Computed values

MS1 gives Pt$_{2}$B (010) (space group Fddd) (10.7 Å film) a D(E) averaged from about 0.2 eV below to about 0.2 eV above E$_{F}$ of 0.388 states/eV per atom. HSE06 hybrid DFT predicts that a thin (110)-oriented layer of PdAu$_{8}$ (about 12 Å thick ({100} on the underlying cubic axes), with Pt for the outermost Au) has a D(E) averaged from about 0.2 eV below to about 0.2 eV above E$_{F}$ of 0.437 states/eV per atom. r2SCAN+D3(BJ) predicts that the (111) surface of Sc6In2O (space group Fm-3m) (20.5 Å film) has a D(E) averaged from about 0.2 eV below to about 0.2 eV above E$_{F}$ of 1.168 states/eV per atom. r2SCAN meta-GGA gives a thin (110)-oriented layer of Sr$_{2}$MgAu (about 8 Å thick (on the ordered crystal's own axes), with Pt for the outermost Au) (remark: doubtful) a D(E) averaged from about 0.2 eV below to about 0.2 eV above E$_{F}$ of 0.710 states/eV per atom. DFT (PBEsol) predicts that the (010) surface of NiSn2 (space group Pnma) (6.0 Å film) (remark: doubtful) has a D(E) averaged from about 0.2 eV below to about 0.2 eV above E$_{F}$ of 0.709 states/eV per atom. HSE12s predicts that Au$_{8}$In (100) (space group C2/m) (4.3 Å film) (remark: doubtful) has a D(E) averaged from about 0.2 eV below to about 0.2 eV above E$_{F}$ of 0.232 states/eV per atom. HISS predicts that Mg$_{3}$RhCu$_{2}$ (110) (space group P4/mmm) (6.6 Å film) (remark: doubtful) has a D(E) averaged from about 0.2 eV below to about 0.2 eV above E$_{F}$ of 0.217 states/eV per atom. HSE06 hybrid DFT predicts that BaCaCuO$_{3}$ (100) (space group C2/m) (6.2 Å film) has a D(E) averaged from about 0.2 eV below to about 0.2 eV above E$_{F}$ of 0.085 states/eV per atom. r2SCAN+SOC gives Mo$_{2}$Al (10$\bar{1}$1) (space group P$\bar{3}$m1) (4.4 Å film) a D(E) averaged from about 0.2 eV below to about 0.2 eV above E$_{F}$ of 0.852 states/eV per atom. vdW-DF-cx gives a thin (110)-oriented layer of MoIr (about 10 Å thick ({100} on the underlying cubic axes)) a D(E) averaged from about 0.2 eV below to about 0.2 eV above E$_{F}$ of 0.984 states/eV per atom. TASK gives the (110) surface of TiTcCoSn (space group F-43m) (8.7 Å film) a D(E) averaged from about 0.2 eV below to about 0.2 eV above E$_{F}$ of 0.574 states/eV per atom. DFT (PBEsol) gives Y$_{5}$CuGa$_{4}$ (space group P4/mmm) a D(E) averaged from about 0.2 eV below to about 0.2 eV above E$_{F}$ of 0.624 states/eV per atom.